{"compound": "cobalt (Co)", "space_group": "Fm-3m", "system": "Cu_Co-C_i pair, separated by 3.04 Å, 3 host atoms adjacent to both, 6 Co around C, 108-site supercell", "method": "r²SCAN", "change in the relaxation volume on pairing [Å³]": 0.0, "largest displacement of a host atom [Å]": 0.12, "Bader charge of Cu [e]": -0.11, "shortest Cu-Co distance [Å]": 2.49, "displacement of Cu off the lattice site [Å]": 0.01, "Bader charge of C [e]": -0.96}
{"compound": "copper (Cu)", "space_group": "Fm-3m", "system": "substitutional Mn-Ru pair (both on Cu sites), separated by 2.50 Å, their lattice sites by 2.53 Å, 4 host atoms adjacent to both, 108-site supercell", "method": "r²SCAN", "change in the relaxation volume on pairing [Å³]": -0.4, "largest displacement of a host atom [Å]": 0.07, "Bader charge of Mn [e]": 0.71, "shortest Mn-Cu distance [Å]": 2.56, "displacement of Mn off the lattice site [Å]": 0.01, "Bader charge of Ru [e]": -0.34}
{"compound": "nickel monosilicide (NiSi)", "space_group": "Pnma", "system": "pair of substitutional As on the Si site and off-centre substitutional C on the Ni site, MnP structure, 96-atom host supercell, relaxed distance 1.97 Å, ideal site distance 2.26 Å, no common host neighbors, C with 3 Si and 1 Ni neighbors", "method": "r²SCAN", "change in the relaxation volume on pairing [Å³]": 0.2, "largest displacement of a host atom [Å]": 0.19, "Bader charge of As [e]": 0.26, "shortest As-Ni distance [Å]": 2.28, "displacement of As off the lattice site [Å]": 0.65, "Bader charge of C [e]": -2.15}